Calculated properties

Compound & Space group & Theory & Result \\
\hline
Sc2Sr3O6 & #139 & r2SCAN shifted to the HSE06 gap & static refractive index n(0) 1.89; high-frequency relative permittivity 3.57; refractive index n (λ = 589 nm) 1.92; long-wavelength refractive-index anisotropy 0.033; Δn(589 nm) 0.035; Abbe coefficient 37 \\
TlAs2O6 & #162 & r2SCAN shifted to the HSE06 gap & static refractive index n(0) 2.04; high-frequency relative permittivity 4.14; refractive index n (λ = 589 nm) 2.13; long-wavelength refractive-index anisotropy 0.053; Δn(589 nm) 0.126; direct absorption onset at α = 1 μm⁻¹ 2.59 eV \\
FeTiP2O8 & #1 & r2SCAN+U shifted to the HSE06 gap & static refractive index n(0) 1.93; high-frequency relative permittivity 3.74; refractive index n (λ = 589 nm) 1.91; long-wavelength refractive-index anisotropy 0.174; Δn(589 nm) 0.016; direct absorption onset at α = 1 μm⁻¹ 0.99 eV \\
FeTlLiCl5 & #15 & r2SCAN+U+rVV10 shifted to the HSE06 gap & static refractive index n(0) 1.89; high-frequency relative permittivity 3.57; refractive index n (λ = 589 nm) 1.99; long-wavelength refractive-index anisotropy 0.039; Δn(589 nm) 0.050; direct absorption onset at α = 1 μm⁻¹ 2.72 eV \\